Calculated properties

[r2SCAN+U] NiTiTeO6 (space group P42nm, No. 102): strength of the strongest infrared line = 2522 km/mol per formula unit, strength per volume of all the infrared lines = 106.56 km/mol per Å³, share of the strongest infrared line in the strength of all = 24 %, highest vibration at Γ, without the longitudinal shift = 816 cm⁻¹
[r²SCAN] BaFe2O4 (space group P63, No. 173): strength of the strongest infrared line = 937 km/mol per formula unit, strength per volume of all the infrared lines = 41.15 km/mol per Å³, share of the strongest infrared line in the strength of all = 20 %, highest vibration at Γ, without the longitudinal shift = 750 cm⁻¹
[r²SCAN] Ga2AlN3 (space group Cmc21, No. 36): strength of the strongest infrared line = 1595 km/mol per formula unit, strength per volume of all the infrared lines = 85.56 km/mol per Å³, share of the strongest infrared line in the strength of all = 28 %, highest vibration at Γ, without the longitudinal shift = 718 cm⁻¹
[r²SCAN] Pb4SnTeS4 (space group R3m, No. 160): strength of the strongest infrared line = 6959 km/mol per formula unit, strength per volume of all the infrared lines = 41.34 km/mol per Å³, share of the strongest infrared line in the strength of all = 61 %, highest vibration at Γ, without the longitudinal shift = 230 cm⁻¹
[r2SCAN+U] Mn7F16 (space group C2/m): strength of the strongest infrared line = 713 km/mol per formula unit, strength per volume of all the infrared lines = 20.32 km/mol per Å³, share of the strongest infrared line in the strength of all = 11 %, highest vibration at Γ, without the longitudinal shift = 610 cm⁻¹
[r²SCAN] Sr2FeTaO6 (space group P21/c, No. 14): strength of the strongest infrared line = 2854 km/mol per formula unit, strength per volume of all the infrared lines = 111.27 km/mol per Å³, share of the strongest infrared line in the strength of all = 21 %, highest vibration at Γ, without the longitudinal shift = 833 cm⁻¹